Simulation summary

crystal  symmetry  theory  result
hexagonal Al2CaO4  -  r²SCAN + SOC  SOC-induced valence-band spin splitting 0.00 meV; spin splitting ΔCB 0.00 meV
AuAs2F12  P-1  DFT-HSE06  calculated minimum vertical gap between the valence and conduction bands 3.21 eV; calculated E_gap with SO coupling 3.05 eV
C20H36N2O4  P-1  r²SCAN+rVV10 shifted to the HSE06 gap  threshold energy for direct absorption of 1 per micrometer 4.79 eV; calculated offset of the absorption onset above the band gap 0.01 eV; threshold energy for direct absorption of 10 per micrometer 5.59 eV; direct optical absorption coefficient α at λ = 589 nm 0.00 per μm; ideal solar cell efficiency for a 0.5 μm thick absorber with direct absorption only 0.0 %
ReP2O7  P-1  DFT-r2SCAN  convex hull distance ΔE_hull 0.0 meV atom⁻¹; atomization energy per atom 5.50 eV per atom; calculated density 4.50 g/cm3; formation energy with SOC -2.075 eV per atom